Computed values

We ran r2SCAN on HfSbS (C2/m) and found that its absorption cross section per unit volume of a small sphere in water from 400 to 700 nm is 18 μm²/μm³ and its absorption cross section per unit volume of a small sphere in water from 700 to 1350 nm is 8.6 μm²/μm³.
We ran r2SCAN on Pd$_{15}$MgSb$_{4}$ (No. 123) and found that its absorption cross section per unit volume of a small sphere in water from 400 to 700 nm is 13 μm²/μm³ and its absorption cross section per unit volume of a small sphere in water from 700 to 1350 nm is 3.5 μm²/μm³.